amorphous 1:1:4 indium-gallium-zinc oxide, Zn atom (bonded to 4 O at 1.85 to 2.25 Å), quenched structure 2, no defects / LAK on r²SCAN geometries (remark: such values missed their lab check; a learned potential made the glass) / ⁶⁷Zn NMR quadrupolar coupling parameter C_Q 35.0 MHz
CuCl2(001), reaction Cu(hfac)2* → Cu vacancy + Cu(hfac)2(g) at a top Cu atom (originally bonded to 4 Cl), 1.67 nm² cell / HSE06-D3(BJ)//r²SCAN+rVV10 (remark: not checked against measurements; a lower magnetic state may exist; its electronic state is in doubt) / energy required for desorption of the etch product 0.98 eV
hexagonal lanthanum(III) oxide, zinc incorporated on the lanthanum sublattice, net magnetization 0 μB (q = -1), 1 μB (q = -2) / r2SCAN meta-GGA (remark: one charge is never the lowest (negative U); the host also self-traps holes; such energies were too low in their lab check) / vertical emission energy for radiative hole capture at charge state -2 2.67 eV
monoclinic ZrO2 (P21/c), H migration by the interstitial mechanism, path: the lowest for long-range travel within one plane, charge +1 / HSE06 hybrid DFT (remark: a rival form or path lies close; not checked against measurements) / ΔP_min, lowest principal value of the transition-state elastic dipole tensor less the orientational average of the ground-state one (P > 0 for expansion) -4.1 eV / middle eigenvalue of ΔP = P_saddle − ⟨P_ground state⟩, with ⟨ ⟩ the average over orientations (positive for lattice expansion) 1.8 eV / largest eigenvalue of ΔP_ij = P_ij(saddle) − ⟨P_ij(ground state)⟩ averaged over orientations (positive for lattice expansion) 6.4 eV